| Crystal | Space group | Functional | Gd spin moment [μB] |
|---|---|---|---|
| Ba2GdNbO6 double perovskite | I4/m | LDA | 6.74 |